{"compound": "AgCu4PtSn2", "space_group": "Pmm2", "method": "DFT (PBEsol)", "density of states within about 0.2 eV of the Fermi level [states/eV per atom]": 0.303}
{"compound": "Nb3 Ta4", "space_group": "P6/mmm", "method": "r2SCAN meta-GGA", "density [g/cm³]": 12.89, "mean distance to the nearest neighbour [Å]": 2.714, "lattice constant a [Å]": 5.218, "lattice constant c [Å]": 5.478, "mean distance from the Nb site to its 4 nearest neighbours [Å]": 2.609}
{"compound": "Ba2 Bi1 Ca2 S1 Sb1", "space_group": "I4mm", "method": "HSE06 hybrid DFT", "volume [Å³/atom]": 35.9}
{"compound": "Ag2 Al5 Co1 Cu2", "space_group": "Cm", "method": "HSE03", "volume [Å³/atom]": 15.0}